Computed values

RPBE//rev-vdW-DF2 gives atomic Cl adsorbed on Al/Rh-terminated RhAl(110) precovered with 8.9 O per nm² (1.01 nm² cell) (remark: the same calculation in rev-vdW-DF2 missed its lab check on clean surfaces; the surface itself rearranges; may include a further rebuilding of the surface) a binding energy to the surface (negative if bound) of -3.18 eV and a change in adsorbate binding energy from the clean surface (positive = weakened, negative = strengthened) of -0.18 eV. r2SCAN+rVV10 predicts that TMSCl adsorbed on the clean Ru(10-10) surface (coverage 1.09 per nm², intact) (remark: this method missed its lab check; at best metastable, as a reacted form is lower in r2SCAN+rVV10) has a ΔE_ads (negative means binding) of -1.15 eV. RPBE//rev-vdW-DF2 gives Si2Cl6 adsorbed on Mo/Si-terminated tetragonal MoSi2(110) (remark: the same calculation in rev-vdW-DF2 missed its lab check) a binding energy to the surface (negative if bound) of -0.07 eV and a formation energy w.r.t. HCl(g) + SiH4(g) + H2(g) of -4.08 eV. RPBE-D3//r2SCAN+rVV10 predicts that CH4 on a Ge(100)-(2×1) slab whose dimers each hold one SH and one H, with all SH on the same side of the row (coverage 0.78 per nm², intact) (remark: not checked against measurements) has a ΔE_ads (negative means binding) of -0.14 eV. ωB97M-V//r2SCAN+rVV10 predicts that acetic acid adsorbed on zinc-blende ZnS(110), with one H2S for each top Zn, a third of them split into SH and H (coverage 0.82 per nm², intact) (remark: not checked against measurements) has a ΔE_ads (negative means binding) of -0.72 eV. r2SCAN+rVV10 predicts that iPrOH adsorbed on hydroxylated monoclinic HfO2(001), with 7.6 bridging OH per nm² (coverage 0.95 per nm², intact) (remark: not checked against measurements) has a ΔE_ads (negative means binding) of -1.28 eV. ωB97M-V//r2SCAN+rVV10 predicts that NH2 adsorbed on OH-terminated Si(111), with one OH on each top Si atom (coverage 0.87 per nm², intact) (remark: not checked against measurements; an idealized termination) has a ΔE_ads (negative means binding) of -1.91 eV. optB88-vdW//rev-vdW-DF2 gives Si2H6 adsorbed on Si-terminated NbSi2(10-12) precovered with 7.8 CH3O per nm² (1.53 nm² cell) (remark: the same calculation in rev-vdW-DF2 missed its lab check on clean surfaces; the surface itself rearranges; an adsorbed state may be short-lived; it may split as it lands) a binding energy to the surface (negative if bound) of -0.40 eV.